Calculated properties

formula  system  theory  remark  initial-state O 1s core-level shift (CLS) from the mean O binding energy in the defect-free film [eV]  O 1s BE shift (initial state only, same atom, defective minus pristine) [eV]
amorphous InGaZnO4  O atom (bonded to 2 In, 1 Ga and 1 Zn; 3.87 Å from the defect) at interstitial H (charge +1; as a hydroxyl; nearest metals Zn at 2.5 Å, In at 2.6 Å, Ga at 3.0 Å, In at 3.0 Å and In at 3.2 Å)  r²SCAN  not checked against measurements; a learned potential made the glass; includes a lasting rearrangement of the glass; without the cell's charged background, about 0.2 eV higher per unit of positive charge; with the core hole its sign may differ  0.48  0.29